r²SCAN run on Sr-Mg-Au-Ga compound SrMg2AuGa (No. 107), Zn_Mg center, sublattice concentration 1/10 finished: substitutional energy = 0.13 eV
r2SCAN+SOC run on Pd-Au-Cu compound Pd3Au4Cu (No. 12), (010) face, 10.0 Å thick layer (remark: doubtful) finished: near-Fermi-level density of states (DOS, window half-width ≈ 0.2 eV) = 0.406 states/eV per atom